DFT results

Crystal	Symmetry	Method	E_f [eV/atom]
Sc2IrCu	Fm-3m	DFT-PBEsol	-0.68